crystal & symmetry & theory & interband ε2 (3 eV) & interband ε2 (5 eV) \\
\hline
monoclinic Pt2RhTe6 & #12 & r2SCAN+rVV10 & 13 & 8.6 \\
MoMnCo4 & F-43m & r2SCAN & 24 & 8.7 \\